Simulation summary

Formula  System  Theory  Remark  Result
the reaction CH3CH2OH* → CH3CHOH* + H* on Ru(0001) precovered with 1.3 cod per nm²  1.59 nm² cell, cod: 1,5-cyclooctadiene  harmonic transition-state theory on optB88-vdW//rev-vdW-DF2  the same calculation in rev-vdW-DF2 missed its lab check on clean surfaces' barriers  log10(k_1/s⁻¹), forward step, T = 200 °C 3.4; log10(k_1/s⁻¹), forward step, T = 300 °C 4.9; log10(k_1/s⁻¹), forward step, T = 400 °C 6.0; log10 of the site-normalized backward rate constant in s⁻¹ at unit coverages, 300 °C 4.4
chd* → cyclo[CH2CHCHCHCHCH]* + H* on the (111) facet of Rh precovered with 3.0 CH2CHCH2 per square nanometre  1.01 nm² cell, chd: 1,3-cyclohexadiene  harmonic transition-state theory on RPBE//rev-vdW-DF2  the layer rearranges into a higher form than its reference, and a lower one may exist; the barrier may be too high, as the path starts above the reactants' lowest state; may be too fast, as any rise to the separated fragments isn't counted; the reactant is unbound in this method, so this means little  log10(k_1/s⁻¹), forward step, T = 200 °C 8.6; log10(k_1/s⁻¹), forward step, T = 300 °C 9.5; log10(k_1/s⁻¹), forward step, T = 400 °C 10.0
reaction Ni(acac)2* → Ni(acac)* + acac* on Al/Ni-terminated NiAl(110) precovered with 11.0 H per nm²  1.64 nm² cell, acac: acetylacetonate  harmonic transition-state theory on RPBE//rev-vdW-DF2  the saddle has no imaginary mode on a rigid slab; DFT didn't follow the whole path; the saddle is mainly another motion than the bond's breaking; may be too fast, as any rise to the separated fragments isn't counted; the reactant is unbound in this method, so this means little  log10(k_1/s⁻¹), forward step, T = 200 °C 8.9; log10(k_1/s⁻¹), forward step, T = 300 °C 9.7; log10(k_1/s⁻¹), forward step, T = 400 °C 10.2
reaction MoO2(acac)2* → MoO(acac)2* + O* on Mo(110) precovered with 1.1 acac per nm²  1.75 nm² cell, acac: acetylacetonate  harmonic transition-state theory on rev-vdW-DF2  this method missed its lab check on clean surfaces' barriers; the program warned about an electronic state; the saddle has no imaginary mode on a rigid slab; the search may have missed a lower arrangement of the layer; may be too fast, as any rise to the separated fragments isn't counted  log10(k_1/s⁻¹), forward step, T = 200 °C 8.4; log10(k_1/s⁻¹), forward step, T = 300 °C 9.2; log10(k_1/s⁻¹), forward step, T = 400 °C 9.7
HCOOH* decomposition to CHOH* + O* over Ir(211) in the presence of coadsorbed ethylcyclopentadienyl (EtCp) at 1.6 nm⁻²  1.82 nm² cell  harmonic transition-state theory on RPBE//rev-vdW-DF2  -  log10(k_1/s⁻¹), forward step, T = 200 °C 4.7; log10(k_1/s⁻¹), forward step, T = 300 °C 6.1; log10(k_1/s⁻¹), forward step, T = 400 °C 7.0; log10 of the site-normalized backward rate constant in s⁻¹ at unit coverages, 300 °C -0.4
the reaction Al(CH3)I2* → AlI2* + CH3* on Al-terminated D023-ZrAl3(110)  -  harmonic transition-state theory on rev-vdW-DF2  this method missed its lab check on barriers  log10(k_1/s⁻¹), forward step, T = 200 °C 12.2; log10(k_1/s⁻¹), forward step, T = 300 °C 12.3; log10(k_1/s⁻¹), forward step, T = 400 °C 12.3; log10 of the site-normalized backward rate constant in s⁻¹ at unit coverages, 300 °C 11.3; log10 of the reaction probability per gas-surface collision at 300 °C 0.0
elementary step cyclo[CH2CH2CH2CH2CHCH]* → cyclo[CH2CH2CH2CHCHCH]* + H* on the Al/Ru-terminated RuAl(110) surface  -  harmonic transition-state theory on RPBE//rev-vdW-DF2  -  log10(k_1/s⁻¹), forward step, T = 200 °C 10.6; log10(k_1/s⁻¹), forward step, T = 300 °C 10.9; log10(k_1/s⁻¹), forward step, T = 400 °C 11.2; log10 of the site-normalized backward rate constant in s⁻¹ at unit coverages, 300 °C 8.3; log10 of the reaction probability per gas-surface collision at 300 °C -5.9
the reaction Hf(HCl)Cp2NCl* → HfCp2NCl* + HCl* on Hf/N-terminated HfN(100)  -  harmonic transition-state theory on optB88-vdW//rev-vdW-DF2  the same calculation in rev-vdW-DF2 missed its lab check on barriers; a reactant or product has no intact minimum  log10(k_1/s⁻¹), forward step, T = 200 °C 12.4; log10(k_1/s⁻¹), forward step, T = 300 °C 12.5; log10(k_1/s⁻¹), forward step, T = 400 °C 12.5
CH3NH(ads) → CH2NH(ads) + H(ads) on Al/Cu-terminated η2-CuAl(001) in the b < c < a axis setting  -  harmonic transition-state theory on optB88-vdW//rev-vdW-DF2  the same calculation in rev-vdW-DF2 missed its lab check on barriers; the saddle is mainly another motion than the bond's breaking  log10(k_1/s⁻¹), forward step, T = 200 °C 1.8; log10(k_1/s⁻¹), forward step, T = 300 °C 3.8; log10(k_1/s⁻¹), forward step, T = 400 °C 5.2; log10 of the site-normalized backward rate constant in s⁻¹ at unit coverages, 300 °C 5.0
decomposition of Nb(CH3)3Cl2* to Nb(CH3)3Cl* + Cl* over silicon-terminated NbSi2(10-12) with preadsorbed hydrogen (9.8 atoms/nm²)  1.53 nm² cell  harmonic transition-state theory on r2SCAN+rVV10//rev-vdW-DF2  the same calculation in rev-vdW-DF2 missed its lab check on clean surfaces' barriers; the layer rearranges into a higher form than its reference, and a lower one may exist; the saddle has no imaginary mode on a rigid slab; the surface itself rearranges; may be too fast, as any rise to the separated fragments isn't counted  log10(k_1/s⁻¹), forward step, T = 200 °C 8.9; log10(k_1/s⁻¹), forward step, T = 300 °C 9.7; log10(k_1/s⁻¹), forward step, T = 400 °C 10.3
reaction ScI3* + Si* → ScI2* + SiI* on Sc/Si-terminated ScSi(010) (axes c < a < b)  -  harmonic transition-state theory on r2SCAN+rVV10//rev-vdW-DF2  the same calculation in rev-vdW-DF2 missed its lab check on barriers; no saddle, and the path may rise further  200 °C forward rate constant per site at unit coverages, log10(k/s⁻¹) -6.8; 300 °C forward rate constant per site at unit coverages, log10(k/s⁻¹) -3.5; 400 °C forward rate constant per site at unit coverages, log10(k/s⁻¹) -1.1; log10 of the site-normalized backward rate constant in s⁻¹ at unit coverages, 300 °C 9.4
elementary step *SiI2N(CH3)2 → *SiIN(CH3)2 + *I on the Si/Ti-terminated (131) facet of TiSi2 (C54 structure, a < b < c)  -  harmonic transition-state theory on optB88-vdW//rev-vdW-DF2  the same calculation in rev-vdW-DF2 missed its lab check on barriers; an adsorbate has partly split; no saddle was found on the path  log10(k_1/s⁻¹), forward step, T = 200 °C 12.9; log10(k_1/s⁻¹), forward step, T = 300 °C 13.0; log10(k_1/s⁻¹), forward step, T = 400 °C 13.0
dissociation of adsorbed CH3CHC into CH2CHC* and H* on Al-terminated Ni2Al3(10-11)  -  harmonic transition-state theory on rev-vdW-DF2  this method missed its lab check on barriers  log10(k_1/s⁻¹), forward step, T = 200 °C 2.8; log10(k_1/s⁻¹), forward step, T = 300 °C 4.6; log10(k_1/s⁻¹), forward step, T = 400 °C 5.8; log10 of the site-normalized backward rate constant in s⁻¹ at unit coverages, 300 °C 3.7
CHCHNH2(ads) → CHCHNH(ads) + H(ads) on NiSi(010) (Ni/Si termination, b < a < c)  -  harmonic transition-state theory on optB88-vdW//rev-vdW-DF2  the same calculation in rev-vdW-DF2 missed its lab check on barriers  log10(k_1/s⁻¹), forward step, T = 200 °C 9.5; log10(k_1/s⁻¹), forward step, T = 300 °C 10.3; log10(k_1/s⁻¹), forward step, T = 400 °C 10.9; log10 of the site-normalized backward rate constant in s⁻¹ at unit coverages, 300 °C 3.9
SiCl4* scission to SiCl3* + Cl* on Si-terminated CoSi2 (111) precovered by 3.4 C5H4Et (EtCp) nm⁻²  1.49 nm² cell  harmonic transition-state theory on RPBE//rev-vdW-DF2  the layer has a lower arrangement that the search missed; the barrier may be too low, as DFT didn't follow the whole path; may be too fast, as any rise to the separated fragments isn't counted; the reactant is unbound in this method, so this means little  log10(k_1/s⁻¹), forward step, T = 200 °C -13.7; log10(k_1/s⁻¹), forward step, T = 300 °C -9.0; log10(k_1/s⁻¹), forward step, T = 400 °C -5.8
SiHCl3(a) → SiHCl2(a) + Cl(a) on Si-terminated t-MoSi2(112) predosed to a coverage of 6.5 Br atoms/nm²  1.24 nm² cell  harmonic transition-state theory on RPBE//rev-vdW-DF2  the surface itself rearranges; the layer rearranges into a lower form than its reference; the layer has a lower arrangement that the search missed; the barrier may be too high, as the path starts above the reactants' lowest state; counts from the reactant's rearranged layer; the top may be too high, as its layer is in a higher form than the reactant's; the reactant is unbound in this method, so this means little  log10(k_1/s⁻¹), forward step, T = 200 °C -27.0; log10(k_1/s⁻¹), forward step, T = 300 °C -20.3; log10(k_1/s⁻¹), forward step, T = 400 °C -15.6